At the HSE06 level, the Sb_Ge defect in Cu7Ge (Fm-3m) (sublattice concentration 1/4) (remark: doubtful: it includes the strain energy of another functional's geometry) shows a substitutional energy of 0.20 eV.